Simulation summary

- Bi1 La2 Rh2 (P4/mbm, tetragonal): PBEsol+DMFT largest long-lived d-shell local moment in the paramagnetic state 0.035 Bohr magnetons, maximum instantaneous local moment of a d shell 1.156 Bohr magnetons, quasi-particle mass in units of the bare band mass 1.063
- Au4 In1(100) (I4/m, tetragonal), t$_{film}$ = 6.6 Å: r2SCAN meta-GGA workfunction 4.68 eV
- Co3Si (Pmmn), (100) surface, 5.9 Å film: HSE06 hybrid DFT calculated band gap 0.00 eV; vs measured: bulk Co3Si (phase not stated): band gap 0 eV (metallic, no gap)
- CaMg4Ag2 (P42/mnm), neutral Mg vacancy, 28-atom cell: HSE06 hybrid DFT electronic density of states near the Fermi level (within about 0.4 eV) 0.332 states/eV per atom
- As1 C1 Zr3(110) (Cmcm, orthorhombic), t$_{film}$ = 13.3 Å: r2SCAN meta-GGA specific surface energy 2.28 J/m2
- In1 Mg2 Nb1 (P4/mmm, tetragonal): rev-vdW-DF2 electronic density of states near the Fermi level (within about 0.4 eV) 0.383 states/eV per atom
- HfLi2Au2Hg (Cm): HISS V/N 17.9 A^3/atom
- Li2O (Pnma), P substituting for O, 6.25% P: r2SCAN meta-GGA cell parameter a 5.179 Å, lattice parameter b 3.147 Å, cell length c 6.009 Å, mean dopant-site bond length (CN = 7) 2.337 Å, per-atom volume change ΔV/V$_{0}$ 7.872 %